Calculated properties

Cs2FeMoS4 in Fddd by r2SCAN+rVV10 → valence band effective density of states Nv at 300 K 6.2e+19 cm^-3, ΔE to next VB (same spin) 0.00 eV, energy distance to the opposite-spin VBM 1.50 eV
ZrCo3Ga2 in P-3m1 by r2SCAN → shortest Co–Ga bond length 2.44 Å, shortest Zr–Co bond length 2.59 Å
Rb2CaVF6 in Fm-3m by HSE06 → calculated minimum direct energy gap 3.57 eV
Tl2CuNiCl6 in I4/mmm by r2SCAN+U → ΔE to next VB (same spin) 0.00 eV